Computed values

When the (1 0 0) surface plane of Ga$_4$InAs$_5$ (I$\bar{4}$m2, no. 119) (4.1-Å-thick slab) is calculated with r2SCAN, the electron affinity is 3.70 eV.